Task: estimate the PBEsol result for the (100) CaMg2Cu2 surface (space group I4/mmm, tetragonal) (4.2 Å thick film).
Answer: γ_surf 0.87 J/m²

Task: estimate the r2SCAN+D3(BJ)-ATM result for the point defect V_O⁰ (site 3 of 4) in Ba2YB2O6Cl (space group P21/m, monoclinic) (48-atom cell, chemical potentials of the pure elements).
Answer: defect formation energy 6.70 eV

Q: What does vdW-DF2 give for a neutral Rh vacancy (5-fold site) in ZrRh6Ge4 (space group P-6m2) (33-atom cell)?
A: The density of states within about 0.4 eV of the Fermi energy is 0.477 states/eV per atom.

Q: What does EV93 give for Cs2KI3 (space group P-3m1, trigonal)?
A: The hole effective mass (harmonic mean over directions) is 1.686 m_0.

Q: What does r2SCAN give for a neutral Mn-on-Co antisite (site 1 of 4) in V2MnCo9 (space group P4/mmm) (48-atom cell) (remark: doubtful)?
A: The density of states within about 0.4 eV of the Fermi energy is 0.794 states/eV per atom, the spin polarisation of the electronic states near the Fermi level is -64.26 %, the total spin magnetic moment of the cell is 54.42 μ_B and the largest single-site spin moment (m_max) is 3.565 μ_B.

Q: What does PBEsol+DMFT give for Fe3Co2Pt4 (space group C2/m, monoclinic)?
A: The largest long-lived d-shell local moment in the paramagnetic state is 2.702 μ_B and the largest instantaneous d-shell moment m_inst is 2.894 μ_B.

Q: What does mBEEF give for a neutral Cd vacancy in a sheet of CdI2 (36-atom cell)?
A: The total spin magnetic moment of the cell is 2 μ_B and the largest single-site spin moment (m_max) is 0.157 μ_B.

Q: What does HSEsol give for Ni2Zr3Ge4 (space group C2/m, monoclinic)?
A: The calculated E_gap is 0.00 eV.

Q: What does r2SCAN+rVV10 give for the (10-10) NiCuSn2 surface (space group P-3m1, trigonal) (13.9 Å thick film)?
A: The work function is 4.50 eV.

Task: estimate the PBEsol result for the (010) MnIr5 surface (space group Cmmm, orthorhombic) (17.0 Å thick film).
Answer: calculated E_gap 0.00 eV

Task: estimate the r2SCAN result for the (010) Ba2AuSe surface (space group Pmmn, orthorhombic) (13.1 Å thick film).
Answer: γ_surf 0.37 J/m²

Task: estimate the r2SCAN+D3(BJ) result for a nanosheet of HfPtS3Se (space group Pm, monoclinic) (thickness of 2 layers).
Answer: energy of cleavage 0.39 J/m²

Task: estimate the LDA result for the point defect As_Te (next to 3 Ta) in TaW3Se6Te2 (space group P3m1, trigonal) (substituted fraction x = 1/6) (remark: doubtful: it includes the strain energy of another functional's geometry).
Answer: substitutional energy 0.57 eV

Q: What does HSE03 give for the (100) surface of Pd4Au5 (space group I4/mmm) (8.5 Å film)?
A: The work function is 5.04 eV.

Q: What does r2SCAN give for the (001) surface of CaTcF6 (space group Fm-3m) (8.3 Å film)?
A: The average nearest-neighbor distance is 1.960 Å, the film thickness (nucleus to nucleus) is 8.145 Å and the minimum interatomic distance is 1.832 Å.

Task: estimate the HSE06+D3(BJ) result for InGa2TeSe2 (space group Cm, monoclinic) (remark: doubtful: it includes the strain energy of another functional's geometry).
Answer: formation energy from the elements -0.52 eV per atom

Q: What does r2SCAN+D3(BJ) give for As substituting for S (site 2 of 2) in SeS (space group P212121) (1 in 16)?
A: The calculated width of the largest electronic gap close to EF is 0.869 eV and the calculated HOMO-LUMO gap is 0.326 eV.

Q: What does BEEF-vdW give for the (100) Zr2TiGa2 surface (space group P4/mbm, tetragonal) (10.5 Å thick film)?
A: The calculated E_gap is 0.00 eV.

Task: estimate the r2SCAN result for the point defect Sb_Bi in Au6Sn2Bi (space group C2/c, monoclinic) (substituted fraction x = 1/4).
Answer: unit-cell parameter a 11.57 Å, unit-cell edge length b 9.512 Å, lattice constant c 7.687 Å, average of the 10 shortest interatomic distances from the doping site 3.068 Å and ΔV/V (per-atom volumes) -0.495 %

Task: estimate the PET-OMat-S (machine-learned potential) result for the (001) Ti2V2C3 surface (space group C2/m, monoclinic) (4.9 Å thick film).
Answer: γ_surf 2.20 J/m²

Task: estimate the r2SCAN result for the point defect Mo_Mg in bridgmanite (MgSiO3) (space group Pnma, orthorhombic) (substituted fraction x = 1/8) (remark: doubtful: the cell isn't fully relaxed).
Answer: total spin magnetic moment of the cell 2 μ_B and largest single-site spin moment (m_max) 1.296 μ_B

Task: estimate the r2SCAN result for the point defect Vac_N⁰ (5-fold site) in Ba2VN3 (space group Cmcm, orthorhombic) (calculated in a cell of 36 atoms) (remark: doubtful: the moment doesn't fit the electron count, so bands are partly filled on this k-mesh).
Answer: total spin magnetic moment of the cell 0.833 μ_B and largest single-site spin moment (m_max) 0.152 μ_B

Q: What does r2SCAN give for the point defect Gd_La (site 1 of 2) in CaLa5S8 (space group I-4, tetragonal) (substituted fraction x = 1/10)?
A: The density of states within about 0.4 eV of the Fermi energy is 0.596 states/eV per atom, the spin polarisation of the electronic states near the Fermi level is -13.78 %, the total spin magnetic moment of the cell is 7.425 μ_B and the largest single-site spin moment (m_max) is 7.130 μ_B.

Q: What does r2SCAN give for Nb4Ag3 (space group P6/mmm)?
A: The D_calc is 9.308 g/cm³, the average nearest-neighbor distance is 2.656 Å, the unit-cell parameter a is 5.245 Å, the lattice constant c is 5.206 Å and the Ag–neighbour distance averaged over the 12 closest atoms is 2.873 Å.

Q: What does r2SCAN give for Fe3Pt4Ni (space group Pmma, orthorhombic)?
A: The unit-cell parameter a is 8.703 Å, the unit-cell edge length b is 5.478 Å and the lattice constant c is 4.601 Å.

Q: What does PBEsol give for GaAlSe3 (space group Cc, monoclinic)?
A: The mean atomic volume is 24.4 A^3/atom.

Task: estimate the HISS result for the (110) Ta5Mn4Fe surface (space group P4/mmm, tetragonal) (8.6 Å thick film) (remark: doubtful: it includes the strain energy of another functional's geometry).
Answer: γ_surf 2.32 J/m²

Task: estimate the r2SCAN result for the (11-20) ordered Cd0.8Zn0.2Se0.2Te0.8 surface (space group R3m, rhombohedral) (6.7 Å thick film).
Answer: γ_surf 0.29 J/m²

Q: What does r2SCAN+SOC give for the (11-20) ZrCuAl surface (space group P-6m2, hexagonal) (6.3 Å thick film)?
A: The work function is 4.20 eV.

Q: What does r2SCAN give for the point defect Cr_Bi in Y2BiO2 (space group I4/mmm, tetragonal) (substituted fraction x = 1/5)?
A: The total spin magnetic moment of the cell is 4 μ_B and the largest single-site spin moment (m_max) is 4.434 μ_B.

Task: estimate the SevenNet-l3i5 (machine-learned potential) result for Li2Ba2ThS5 (space group C2/m).
Answer: compression modulus 37 GPa

Task: estimate the HSE06 result for Ta2PtGe2 (space group C2/m).
Answer: density of states within about 0.4 eV of the Fermi energy 0.222 states/eV per atom